Simulation summary

Task: estimate the r2SCAN+rVV10 for the defects, against the other code's G0W0 band edges result for AlAsSeZn [R3m].
Answer: p-type doping limit above the G0W0 VBM 0.96 eV and n-type doping limit below the G0W0 CBM 0.35 eV

Task: estimate the r2SCAN for the defects, against the other code's G0W0 band edges result for AlBaFO4Sr2 [I4/mcm].
Answer: p-type doping limit above the G0W0 VBM 1.12 eV and n-type doping limit below the G0W0 CBM 2.09 eV